Crystal  Case  Method  Remark  Result
c-Si  substitutional Ge paired with substitutional Se, charge +1, spin 1/2, about C3v symmetry, nucleus: Si with 4 Si at 2.36 Å, 8.13 Å from the atom with the most spin, mean of 6 alike  DD-PBE0 on HSE06 geometries  probably depends on the cell's size  net spin on the atom (in its Voronoi cell) 0.005 electrons
amorphous InGaZnO4 (cooled at 3 K/ps)  Ga atom (bonded to 4 O at 1.82 to 1.86 Å) (the 3rd highest in coupling of 3 such), defect-free, quenched sample 6  LAK on r²SCAN geometries  such values missed their lab check; a learned potential made the glass  quadrupole coupling C_Q of ⁷¹Ga -8.2 MHz